First-principles data

According to OFR2, a neutral oxygen vacancy (V_O) in Nb5Pt3O in P63/mcm (36 atoms per supercell) has a density of states within about 0.4 eV of the Fermi level of 0.740 states/eV per atom. According to hybrid DFT (HSE06), the (010) surface plane of Y2FeNiGe4 in Amm2 (8.2 Å thick film) has a density of states within about 0.2 eV of the Fermi level of 0.349 states/eV per atom. According to PET-MAD-S 1.6 (machine-learned potential), NbMoSi in Pnma has a volume of 15.5 Å³ per atom. At the hybrid DFT (HSE06) level, Ti4Au4Al3Tl in P-43m shows a formation energy of -0.36 eV per atom. At the hybrid DFT (HSE06) level, the (100) surface plane of Zr2Al3 in Fdd2 (4.8 Å thick film) (remark: doubtful: it includes the strain energy of another functional's geometry) shows a surface energy of 1.88 J/m². According to DFT-PBEsol, the (010) surface plane of Ti2TaMo6 in C2/m (19.8 Å thick film) has a work function of 4.78 eV. At the DFT-PBEsol level, the (100) surface plane of LiFeCl4 in I-4 (8.4 Å thick film) shows a largest spin moment on one atom of 3.673 μB. At the Stillinger-Weber (force field) level, the (010) surface plane of CdHgS2 in Pmc21 (7.2 Å thick film) shows a surface energy of 0.58 J/m². At the hybrid DFT (HSE06) level, the (010) surface of TiMo3 in Cmmm (9.0 Å film) shows a work function of 4.65 eV. According to DFT (r2SCAN), a freestanding sheet of MgSnSi2O6 (remark: doubtful) has an electron affinity of 0.58 eV. According to DFT (LDA), ullmannite-type IrSbSe has an onset of strong absorption (10 per μm) of 1.688 eV, a reflectance at 589 nm of 52.31 %, a refractive index at 589 nm of 5.720, an extinction coefficient at 589 nm of 1.679, a refractive index at 193 nm of 1.556 and an extinction coefficient at 193 nm of 2.458. According to DFT (r2SCAN), the (010) surface plane of LaCrOSe2 in C2/m (3.9 Å thick film) (remark: doubtful) has a largest spin moment on one atom of 2.847 μB. At the HSEsol level, Bi substituting for Nb in KNbO3 in Amm2 (1 in 6) shows a theoretical widest gap near the Fermi level of 2.724 eV and a theoretical gap between filled and empty levels of 2.724 eV. According to r²SCAN+D3(BJ), a freestanding sheet of WMoS3Se in P2/m (1L) has a cleavage energy of 0.46 J/m². According to SCAN+rVV10, neutral strontium on the niobium site (Sr_Nb) in Sr2FeNbO6 in P21/c (40 atoms per supercell) (remark: not the ground state) has a net spin moment of the cell of 17 μB. At the DFT-PBEsol level, the (100) surface plane of Y2HfGa2 in P4/mbm (10.9 Å thick film) shows a density of states within about 0.2 eV of the Fermi level of 1.106 states/eV per atom.